According to RPBE + transition-state theory with a kT/h prefactor, an O vacancy near the interface of SiO2 on Si(001) (1.3 Å into the amorphous SiO2 from interface 1, total charge 0, reaction: Si-Si + HF → Si-F + H-Si) (remark: one path at one site in one model; not checked against measurements) has a log10 of the zero-point-corrected forward rate per second (at 125 °C) of -3.3, a log10 of the zero-point-corrected forward rate per second (at 400 °C) of 3.5, a log10 of the zero-point-corrected reverse rate per second (at 125 °C) of -21.0 and a log10 of the zero-point-corrected reverse rate per second (at 400 °C) of -6.9.
According to r²SCAN+rVV10 + transition-state theory with a kT/h prefactor, a C dangling bond (backed by three Si) near the interface of SiO2 on the polar faces of 4H-SiC (0.8 Å into the 4H-SiC from interface 2, the C face, (000-1), of 4H-SiC against SiO2, total charge 0, reaction: C-H + HCl → C-Cl + H2) (remark: one path at one site in one model; an end point may not be fully relaxed; the reactants have a lower arrangement; not checked against measurements) has a log10 of the zero-point-corrected forward rate per second (at 125 °C) of -58.5 and a log10 of the zero-point-corrected forward rate per second (at 400 °C) of -29.1.
At the HSE06 + transition-state theory with a kT/h prefactor level, a Si₂Ge-back-bonded Ge dangling bond near the interface of SiO2 with strain-free Si0.5Ge0.5(001) (0.9 Å into the Si0.5Ge0.5 from interface 1, total charge 0, reaction: Ge• + H2S → Ge-SH + H) (remark: one path at one site in one model; the released atom ends up bonded, not free; r2SCAN's zero-point terms may not suit the hybrids; not checked against measurements) shows a log10 of the zero-point-corrected forward rate per second (at 125 °C) of 4.5, a log10 of the zero-point-corrected forward rate per second (at 400 °C) of 8.2, a log10 of the zero-point-corrected reverse rate per second (at 125 °C) of 7.8 and a log10 of the zero-point-corrected reverse rate per second (at 400 °C) of 10.1.
According to HISS + transition-state theory with a kT/h prefactor, an O vacancy close to the o-HfO2(100)/a-SiO2 heterointerface (5.0 Å into the amorphous SiO2 from interface 1, total charge 0, reaction: Si-Si + H2 → Si-H + H-Si) (remark: one path at one site in one model; may include a change elsewhere in the stack; not checked against measurements) has a log10 of the zero-point-corrected forward rate per second (at 125 °C) of -16.3, a log10 of the zero-point-corrected forward rate per second (at 400 °C) of -4.1, a log10 of the zero-point-corrected reverse rate per second (at 125 °C) of -24.0 and a log10 of the zero-point-corrected reverse rate per second (at 400 °C) of -8.7.
At the r²SCAN+rVV10 + transition-state theory with a kT/h prefactor level, an O vacancy near the interface of HfO2/SiO2 on Si(001) (model 2) (0.5 Å into the amorphous SiO2 from interface 1, the upper (001) face of Si against SiO2, total charge 0, reaction: Si-Si + H2O → Si-OH + H-Si) (remark: one path at one site in one model; the bonds that change differ from those named; not checked against measurements) shows a log10 of the zero-point-corrected forward rate per second (at 125 °C) of -15.9, a log10 of the zero-point-corrected forward rate per second (at 400 °C) of -3.9, a log10 of the zero-point-corrected reverse rate per second (at 125 °C) of -16.2 and a log10 of the zero-point-corrected reverse rate per second (at 400 °C) of -4.1.